Computed values

Fe8Co4GaGe3 (No. 215) by SevenNet-l3i5 (machine-learned potential) → compression modulus 141 GPa
Cr4Co2CAs (No. 164) by PET-OMat-S (machine-learned potential) → compression modulus 195 GPa
SbCl3 (butter of antimony) (No. 162) by r²SCAN+rVV10 → compression modulus 12 GPa
CdGeTeO6 (P312) by DFT-HSE06 → compression modulus 136 GPa
FeIr2Co (Pmmn) by PET-OMat-S (machine-learned potential) → compression modulus 167 GPa
ScPd6Pb2 (No. 189) by PET-MAD-S 1.6 (machine-learned potential) → compression modulus 111 GPa
Zr3Ge2SiN8 (No. 160) by SevenNet-0 (machine-learned potential) → compression modulus 208 GPa
Y5ScFe2O2 (No. 38) by MACE-MPA-0 (machine-learned potential) → compression modulus 61 GPa
Zr2Rh4NiPd (No. 65) by PET-OMat-S (machine-learned potential) → compression modulus 196 GPa
NbO2 (C2/m) by DFT-HSE06 → compression modulus 185 GPa [measured: NbO2 (tetragonal, I41/a): bulk modulus = 234.55 GPa (298 K, isothermal, Hill average from single-crystal constants, ultrasonic pulse)]
Mg2ZrAu (No. 139) by EAM (force field) (remark: doubtful: it relaxed to a cell whose proportions differ from the given one's by over 8%) → compression modulus 93 GPa
CsCl-type PdAl, fixed PdGa cell by DFT (LDA) → compression modulus 170 GPa